Hf2Pt2GaBi [I-42d] by DFT-HSE06 -> formation energy per atom -1.01 eV/atom
ordered Zn0.125Hg0.875Se0.25Te0.5S0.25 [P1] by DFT-r2SCAN (remark: doubtful: it includes the strain energy of another functional's geometry) -> formation energy per atom -0.24 eV/atom
ordered Co2Si0.5Ge0.5 [Pmn2_1] by DFT-PBEsol -> formation energy per atom -0.36 eV/atom
ordered Sr0.75Ca0.25ZnO2 [Pm] by vdW-DF-cx (remark: doubtful: it includes the strain energy of another functional's geometry) -> formation energy per atom -2.38 eV/atom